Calculated properties

Formula  System  Theory  Pt-Cl distance (bond that the reaction breaks) [Å]  Pt-Cl Mayer bond order (bond that the reaction breaks)  Si-H distance (bond that the reaction breaks) [Å]  Si-H Mayer bond order (bond that the reaction breaks)  Pt-H distance (bond that the reaction forms) [Å]  Pt-H Mayer bond order (bond that the reaction forms)
activated complex through which PtHCl(CO)2 and SiH4 exchange ligands in the gas phase to form PtH2(CO)2 and SiH3Cl  singlet pathway, elementary step 1 of 2  ωB97X-D3(BJ)  2.43  0.62  1.66  0.61  1.72  0.36